r2SCAN ΔSCF on r2SCAN+rVV10 geometries run on (0001) face of hexagonal-phase La2O3 after hydroxylation, with OH at an areal density of 10.0 nm⁻², O atom (in CHO2; bonded to C, and to La of the surface; accepting an H bond from O) of the adsorbed product of the step OH* + HCOOH → O2CH* + H2O, θ = 0.83 nm⁻² (remark: not checked against measurements; one of several forms of this termination; the surface is metastable, as it has a lower form; the product may have lower forms; a little less sure, as it converged slowly) finished: core-level O 1s binding-energy shift (relative to O bonded to C in gaseous HCOOH) = -2.98 eV, final-state (screening) part of the O 1s shift (relative to O bonded to C in gaseous HCOOH) = -1.98 eV
r2SCAN ΔSCF run on amorphous SiO2 between TiN(001) electrodes with 1.7 more O per nm², O atom (bonded to 1 Si at 1.62 Å, 1 Al at 1.82 Å and 1 Ti at 2.23 Å; bonded to the added Al; 2.2 Å into the amorphous SiO2 from the electrode's outer plane) at Al on N's site (2.0 Å into the amorphous SiO2 from the electrode's outer plane) in a stack (remark: atoms' shifts narrowly missed their lab check; one small model of the interface; atoms move off their sites; the shift's zero is unsure by a few tenths of an eV) finished: core-level O 1s binding-energy shift (relative to the mean line 3 to 5.5 Å from the metal in the amorphous SiO2 without the defect) = -0.74 eV
r2SCAN ΔSCF on HSE06 geometries run on amorphous HfO2 on an amorphous In3GaZn2O8 substrate, added O atom (bonded to 2 Zn at 1.98 to 2.01 Å and 2 In at 2.13 to 2.29 Å; 0.8 Å into the amorphous In3GaZn2O8 from the interface) at interstitial O (charge -2; 0.8 Å into the amorphous In3GaZn2O8 from the interface) in a stack (remark: atoms' shifts narrowly missed their lab check; one small model of the interface; includes a wider rearrangement of the stack) finished: core-level O 1s binding-energy shift (relative to the mean line inside the amorphous In3GaZn2O8 without the defect) = -0.68 eV
r2SCAN ΔSCF on r2SCAN+rVV10 geometries run on clean (110)-oriented In0.5Ga0.5As surface, O atom (bonded to C, and to Ga of the surface; accepting an H bond from O) of intact adsorbed acetylacetone (enol), θ = 0.69 nm⁻² (remark: not checked against measurements; the alloy is an ordered stand-in; less sure, as electrons probably drifted into a level that the hole pulls down) finished: core-level O 1s binding-energy shift (relative to O bonded to C in gaseous Hacac) = 0.18 eV, final-state (screening) part of the O 1s shift (relative to O bonded to C in gaseous Hacac) = -2.00 eV
r2SCAN ΔSCF run on monoclinic zirconium dioxide in P21/c, monoclinic, Sr–Ti defect pair (Sr_{Zr}–Ti_{Zr}), charge -2, atom: O with 1 Ti at 1.78 Å, 1 Zr at 2.15 Å and 1 Sr at 2.38 Å, 1.8 Å from the defect (remark: such values missed their lab check) finished: core-level O 1s binding-energy shift (relative to the same site in the perfect crystal) = -0.39 eV, core-level O 1s binding-energy shift (relative to the mean over O's sites in the perfect crystal) = -0.62 eV, initial-state part of the O 1s shift (relative to the same site in the perfect crystal) = -0.21 eV, final-state (screening) part of the O 1s shift (relative to the same site in the perfect crystal) = -0.18 eV
HSE06 ΔSCF on r2SCAN geometries run on amorphous multicomponent oxide with In, Ga and Zn cations in a mole ratio of 1:3:6, O atom (neighbours Ga at 1.86 Å (which has 4 O), Zn at 1.91 Å (4 O), Zn at 2.00 Å (4 O), Zn at 2.14 Å (5 O); 3.31 Å from the defect) at an O vacancy with one H 3.7 Å away (charge -1; as H on metal; the missing O was bonded to 1 Ga and 3 Zn; the metals nearest to the vacant site are Ga at 1.3 Å, Ga at 1.7 Å, Zn at 2.3 Å, Zn at 3.3 Å and Zn at 3.4 Å) (remark: not checked against measurements; a learned potential made the glass; metals trap two of the electrons, and in HSE06 such forms are almost never as stable as charge +1; without the cell's charged background, about 0.2 eV higher per unit of positive charge) finished: core-level O 1s binding-energy shift (relative to its element's mean in the defect-free film) = -0.02 eV
r2SCAN ΔSCF on HSE06 geometries run on o-Hf0.5Zr0.5O2(100)/a-SiO2 heterostructure, O atom (bonded to 2 Hf at 2.05 to 2.59 Å and 2 Zr at 2.08 to 2.12 Å; 2.8 Å from the defect's centre; 2.9 Å into the orthorhombic Hf0.5Zr0.5O2 from the interface) at an O vacancy (charge 0; 4.5 Å into the orthorhombic Hf0.5Zr0.5O2 from the interface) in a stack (remark: atoms' shifts narrowly missed their lab check; one small model of the interface; the alloy is an ordered stand-in) finished: core-level O 1s binding-energy shift (relative to the same atom without the defect) = -0.01 eV
HSE06 ΔSCF on r2SCAN geometries run on amorphous oxide of In and Zn in the atomic ratio 1:5, O atom (neighbours Zn at 1.89 Å (which has 4 O), Zn at 1.96 Å (4 O), Zn at 2.00 Å (5 O), Zn at 2.18 Å (5 O)), quenched structure 4, no defects (remark: not checked against measurements; a learned potential made the glass) finished: core-level O 1s binding-energy shift (relative to its element's mean in the defect-free film) = -0.21 eV